Calculated properties

compound, space group, system, theory, remark, m_e* [m₀], experimental value
orthorhombic Al2SiO5, #58, external pressure of 8 GPa, PBEsol, -, 0.46, -
SnBrI, Pnma, -, rVV10, doubtful, 0.41, -
monoclinic KH2PO3S, #8, "biaxial ε_∥ = +1%, (001) plane", PBEsol, -, 0.45, -
triclinic C12H12N2S2, #2, external pressure of 3 GPa, r2SCAN+rVV10, -, 1.02, -
RbZn4P3, R-3m, -, r2SCAN, -, 0.30, -
triclinic C18H14O2Se2, #2, "biaxial ε_∥ = +1.5%, (001) plane", r2SCAN+D4, doubtful, 1.11, -
monoclinic Sr2AuAsO6, #12, "biaxial ε_∥ = -1.5%, (010) plane", HSE06, -, 2.50, -
trigonal PbHgZn2Se4, #156, -, PBEsol, -, 0.54, -
open-framework silicon (Si24), #63, "+1.6% strain along [001], no Poisson relaxation", HSE06, -, 0.29, unstrained Si (phase not stated): electron mass = 0.19 m_e (light electrons (smaller of two masses))
triclinic C4H4O2, #2, -, optB88-vdW, doubtful, 3.88, -
CsCl-type SrTe, Pm-3m, at 2 GPa, r2SCAN, -, 0.37, -
CAtN, R3m, -, r2SCAN+D3(BJ)+SOC, -, 0.88, -
Ca2CdO3, P-3m1, on the lattice of Ca2MgO3, r2SCAN, -, 0.44, -
Cs2AuH5, I4mm, -1% biaxial strain in the (001) plane, HSE06, -, 0.75, -
triclinic CuFeBr2I2, #1, "biaxial ε_∥ = -1%, (010) plane", PBEsol, -, 3.64, -
monoclinic Be4Mg2SeTe5, #8, external pressure of 3 GPa, LAK, doubtful, 0.39, -
MgCdZn2O4, R3m, +2% biaxial strain in the (11-20) plane, r2SCAN, -, 0.21, -
triclinic PdS6Br2, #2, -, rev-vdW-DF2, -, 1.08, -
monoclinic Pb2BiTaO6, #12, -, rev-vdW-DF2, -, 0.45, -
trigonal GeSi4C5, #156, -, r2SCAN, -, 0.36, -
rhombohedral Lu6MoO12, -, -, rSCAN, doubtful, 2.86, -
orthorhombic La4PdO8, #65, -, PBEsol, -, 1.56, -
monoclinic Cd5Mg2STe6, #8, -, r2SCAN, -, 0.14, -
cubic Rb2MgHgF6, #225, -, vdW-DF-cx, -, 0.56, -
monoclinic PbHf2ZrO7, #11, -, r2SCAN, -, 0.92, -
monoclinic Ge4SSe3, #6, under uniaxial strain of +2% in the [010] direction, mBJ, -, 0.29, -
trigonal TlAgPtF6, #149, -, WC, -, 1.48, -
B8 barium monoxide, -, external pressure of 12 GPa, LDA, -, 0.45, "BaO (phase not stated) at ambient pressure: electron mass = 0.86 m_e (500 to 700 K, polaron, Hall mobility)"
triclinic C4H5N3O2, #1, external pressure of 4 GPa, EV93, doubtful, 2.77, -
tetragonal Ca5Bi2OSe, #123, -, SG4, -, 0.19, -
monoclinic LiNb13O33, #12, strained +2.25% in shear between [100] and [010], r2SCAN, "doubtful: the cells may differ in a second way, such as a distortion that only some of them made, so their differences needn't come from the stated change", 0.89, -
monoclinic SrTa2As2O11, #8, at the lattice parameters of SrTa2V2O11, r2SCAN, -, 0.67, -